Crystal	Space group	Theory	Total magnetic moment per atom [μB per atom]
Sc3Mg3RhPd2	P-62m, no. 189	r2SCAN	0.00